Simulation summary

compound, symmetry, method, remark, result
TaAg, No. 129, r²SCAN, without LO-TO splitting, highest zone-center phonon frequency 161 cm-1
Ti3Se2Te4, P3m1, PBE+D3(BJ), -, volume 23.7 Å³/atom